GAM run on tetragonal AuAg₈ (space group I4/mmm, No. 139), (100) slab, 8.6 Å film (remark: doubtful: it includes the strain energy of another functional's geometry) finished: E_surf = 0.75 J/m2
r²SCAN+rVV10 run on Sc2Ge (space group P4/nmm), (101) surface, 10.6 Å film finished: E_surf = 1.81 J/m2
DFT-HSE06 run on CrPdP (space group P-62m), (10-10) surface, 16.4 Å film (remark: doubtful: it includes the strain energy of another functional's geometry) finished: E_surf = 1.30 J/m2
DFT-PBEsol run on trigonal CaRu₂O₆ (space group P-31m, No. 162), (11-20) slab, 5.2 Å film finished: E_surf = 0.79 J/m2
rev-vdW-DF2 run on tetragonal Sr₂Cu (space group I4/mcm, No. 140), (101) slab, 10.3 Å film (remark: doubtful: it includes the strain energy of another functional's geometry) finished: E_surf = 0.46 J/m2
DFT-HSE06 run on trigonal BaSbAs (space group P3m1, No. 156), (11-20) slab, 14.4 Å film (remark: doubtful: it includes the strain energy of another functional's geometry) finished: E_surf = 0.18 J/m2
DFT-r2SCAN run on NaNiO2 (space group P21/c), (010) surface, 4.5 Å film finished: E_surf = 1.27 J/m2
r²SCAN+rVV10 run on orthorhombic lutetium scandate (space group Pnma, No. 62), (100) slab, 5.6 Å film finished: E_surf = 1.73 J/m2
DFT-PBEsol run on monoclinic Sr₄Ca₃Zn₂ (space group C2/m, No. 12), (010) slab, 4.2 Å film finished: E_surf = 0.48 J/m2
DFT-HSE06 run on trigonal Zr₂TaSiC₄ (space group P3m1, No. 156), (11-20) slab, 5.1 Å film (remark: doubtful: it includes the strain energy of another functional's geometry) finished: E_surf = 1.69 J/m2
DFT-r2SCAN run on cubic LaAgZn₂ (space group Fm-3m, No. 225), (110) slab, 4.8 Å film finished: E_surf = 0.84 J/m2
DFT-HSE06 run on monoclinic Sr₂CuP₂O₈ (space group C2/m, No. 12), (001) slab, 18.8 Å film (remark: not the ground state) finished: E_surf = 0.38 J/m2
PET-OMat-S+D3(BJ) (machine-learned potential) run on Hg2Zn3S2Te3 (space group Imm2), (010) surface, 4.2 Å film finished: E_surf = 0.33 J/m2
DFT-HSE06 run on orthorhombic Cd₃Zn₂SeTe₄ (space group Imm2, No. 44), (010) slab, 4.4 Å film finished: E_surf = 0.21 J/m2
DFT-r2SCAN run on monoclinic Sr₂PtZn (space group P2₁/m, No. 11), (100) slab, 11.5 Å film finished: E_surf = 0.56 J/m2
DFT-r2SCAN run on rhombohedral Nb₃PdS₆ (space group R-3, No. 148), (11-20) slab, 5.8 Å film finished: E_surf = 0.50 J/m2
PET-MAD-S 1.6 (machine-learned potential) run on rhombohedral LiYPo₂ (space group R-3m, No. 166), (11-20) slab, 13.1 Å film finished: E_surf = 0.50 J/m2
MACE-MPA-0 (machine-learned potential) run on hexagonal CuAuO₂ (space group P6₃/mmc, No. 194), (10-10) slab, 10.3 Å film finished: E_surf = 0.29 J/m2
DFT-PBEsol run on monoclinic Pt₇Sn₃ (space group C2/m, No. 12), (100) slab, 15.2 Å film finished: E_surf = 1.07 J/m2
DFT-PBEsol run on orthorhombic Cd₄ZnS₄Se (space group Imm2, No. 44), (010) slab, 8.1 Å film finished: E_surf = 0.40 J/m2
PET-MAD-S 1.6 (machine-learned potential) run on cubic IrRhIn₂ (space group Fm-3m, No. 225), (110) slab, 6.8 Å film finished: E_surf = 1.35 J/m2
DFT (LDA) run on rhombohedral SrAuAg₂ (space group R3m, No. 160), (11-20) slab, 7.0 Å film finished: E_surf = 1.16 J/m2
PET-OMAD-S (machine-learned potential) run on orthorhombic IrSbS (space group Pca2₁, No. 29), (100) slab, 9.0 Å film finished: E_surf = 1.21 J/m2
DFT-r2SCAN run on tetragonal BaPd₂InGe (space group P4/nmm, No. 129), (100) slab, 4.5 Å film finished: E_surf = 0.73 J/m2